First-principles data

Formula & Case & Functional & Remark & Result \\
\hline
O_ad on the Si-terminated CoSi₂(111) slab already carrying 9.9 N adatoms per nm² & 1.12 nm² cell & optB88-vdW//rev-vdW-DF2 & the same calculation in rev-vdW-DF2 missed its lab check on clean surfaces; the surface itself rearranges; an adsorbed state may be short-lived; may include a further rebuilding of the surface & formation energy w.r.t. H₂O(g) + H₂(g) -1.27 eV; change in E_ads with respect to the pristine surface (positive = less strongly bound) -1.03 eV \\
V_Si near the SiO₂/4H-SiC(11̄00) interface & 1.1 Å into the 4H-SiC from interface 2, at a site bonded to 3 C + 1 O, Fermi level at the VBM of 4H-SiC, against Si & HSE06 & one site in one model; the defect moves or rebonds away from this site; not checked against measurements & defect formation energy in charge state +2 4.58 eV; defect formation energy in charge state +1 5.94 eV; defect formation energy in charge state 0 7.74 eV \\
cyclo[CCHCHCHCHCH] adsorbate on the Si-terminated (110) surface of Mo₅Si₃ & - & r²SCAN+rVV10//rev-vdW-DF2 & the same calculation in rev-vdW-DF2 missed its lab check & formation energy w.r.t. CH₄(g) + H₂(g) 6.98 eV \\
CHOH adsorbed on Ir(111) precovered with hexafluoroacetylacetonate at 1.9 per nm² & 1.61 nm² cell, hfac: hexafluoroacetylacetonate & RPBE//rev-vdW-DF2 & the same calculation in rev-vdW-DF2 missed its lab check on clean surfaces & formation energy w.r.t. CH₄(g) + H₂O(g) + H₂(g) 2.11 eV \\
germanium monovacancy near the interface of GeO₂ with the (001) face of germanium & 3.5 Å into the Ge from interface 1, at a site bonded to 4 Ge, Fermi level at the VBM of Ge, against Ge & HSE06 & one site in one model; not converged with the cell's size; not checked against measurements & defect formation energy in charge state +1 3.65 eV; defect formation energy in charge state -2 3.45 eV \\
SiHI₂ adsorbed on the Cl-precovered (6.9 nm⁻²), Ni/Si-terminated NiSi(111) surface & 1.16 nm² cell & r²SCAN+rVV10//rev-vdW-DF2 & the same calculation in rev-vdW-DF2 missed its lab check on clean surfaces & formation energy w.r.t. HI(g) + SiH₄(g) + H₂(g) -1.73 eV \\
Al(CH3CH(CH2)CH3) adsorbed on Al/Cu-terminated θ-CuAl2(101) & - & rev-vdW-DF2 & this method missed its lab check & formation energy (reference species: Al(s), CH₄(g), H₂(g)) 1.98 eV \\
atomic H coadsorbed with 7.5 preadsorbed C atoms per nm² on Rh(211) & 1.07 nm² cell & RPBE//rev-vdW-DF2 & the same calculation in rev-vdW-DF2 missed its lab check on clean surfaces; the surface itself rearranges; the search may have missed a lower arrangement of the layer; may include a further rebuilding of the surface & formation energy with H₂(g) as the reference state -0.46 eV; change in E_ads with respect to the pristine surface (positive = less strongly bound) -0.03 eV \\